crystal	case	theory	remark	result
reaction Ru(acac)2(CO)₂* → Ru(acac)2(CO)* + CO* on Ru(101̄5) precovered with 8.9 H per nm²	1.69 nm² cell, acac: acetylacetonate	harmonic transition-state theory on r²SCAN+rVV10//rev-vdW-DF2	the same calculation in rev-vdW-DF2 missed its lab check on clean surfaces' barriers; may be too fast, as any rise to the separated fragments isn't counted	log10 of the forward rate coefficient in s⁻¹ at 200 °C 12.4; log10 of the forward rate coefficient in s⁻¹ at 300 °C 12.5; log10 of the forward rate coefficient in s⁻¹ at 400 °C 12.6
elementary step CH₂CCHC* → CH₂C* + CHC* on Ir(111) at an C precoverage of 3.9 nm⁻²	surface cell area 1.03 nm²	harmonic transition-state theory on r²SCAN+rVV10//rev-vdW-DF2	the same calculation in rev-vdW-DF2 missed its lab check on clean surfaces' barriers; the layer rearranges into a higher form than its reference, and a lower one may exist; the search may have missed a lower arrangement of the layer	log10 of the forward rate coefficient in s⁻¹ at 200 °C -3.4; log10 of the forward rate coefficient in s⁻¹ at 300 °C -0.3; log10 of the forward rate coefficient in s⁻¹ at 400 °C 1.8; log10(k_rev/s⁻¹) at 300 °C, per site at unit coverages 3.1